At the vdW-DF-cx level, a tin substitutional on aluminum (site 2 of 3) in Al₃GaO₆ (R3, rhombohedral) (1 in 12) shows a net spin magnetic moment per cell of 0.926 Bohr magnetons and a largest local spin magnetic moment μ_spin of 0.304 Bohr magnetons.

According to LDA, the (100) surface plane of TiMoSi₂ (Pmn2₁, orthorhombic) (7.9 Å film) has a density of states within about 0.2 eV of the Fermi energy of 0.751 states/eV per atom.

According to RPBE+D3, a gallium substitutional on aluminum in 2H-AlP (1 in 18) (remark: doubtful: it includes the strain energy of another functional's geometry) has an energy of substitution of 0.47 eV.

According to WC, AlGa₂B₃N₆ (Cm, monoclinic) has an orientationally averaged effective hole mass (harmonic average) of 0.625 m_0.

At the PET-OMat-S (machine-learned potential) level, a neutral sodium-on-silver antisite (site 1 of 2) in Ag₃Na₅O₄ (I4/mmm, tetragonal) (24-atom cell, from the pure elements) shows a formation enthalpy of -1.28 eV.

According to PBEsol, Cr substituting for Fe (next to 6 Fe and 2 Mn) in MnFe5 (P-3m1) (20% Cr) (remark: doubtful) has a length of lattice vector a of 3.979 angstrom, a c-axis lattice parameter of 4.810 angstrom, a mean dopant–neighbour distance over the 8 closest atoms of 2.432 angstrom and a lattice volume change on a per-atom basis of 0.756 %.

According to PBEsol, a neutral zinc-on-germanium antisite in Zn₂SnGeO₆ (R3, rhombohedral) (40-atom cell) has a net spin magnetic moment per cell of 1.988 Bohr magnetons and a largest local spin magnetic moment μ_spin of 0.145 Bohr magnetons.

At the r2SCAN level, the (11-20) surface plane of CuPt-ordered InGaSb₂ (6.8 Å film) shows an electron affinity of 4.51 eV.

At the PBEsol level, a silicon substitutional on nitrogen (site 3 of 6) in InGaN₂ (P3m1, trigonal) (1 in 18) shows a length of lattice vector a of 3.396 angstrom, a c-axis lattice parameter of 16.69 angstrom, a mean dopant–neighbour distance over the 4 closest atoms of 2.324 angstrom and a lattice volume change on a per-atom basis of 4.075 %.

According to SevenNet-l3i5 (machine-learned potential), a gallium substitutional on germanium in GeSi₉ (R3m, rhombohedral) (1 in 4) has an energy of substitution of 0.16 eV.

According to PBEsol, the (111) surface plane of L12 TaCo₃ (Pm-3m, cubic) (8.3 Å film) has a workfunction of 4.98 eV.

According to SevenNet-l3i5 (machine-learned potential), Sc₂TaNbO₈ (P2, monoclinic) has a Hill shear modulus of 63.95 GPa, a Hill-averaged Young's modulus of 170.4 GPa, a maximum zone-centre phonon frequency ω_max of the modelled cell of 793.5 1/cm, a Hill-averaged Poisson ratio of 0.332, an aggregate compressional wave velocity V_P of 6.711 km/s and a transverse acoustic velocity v_T in polycrystalline form of 3.364 km/s.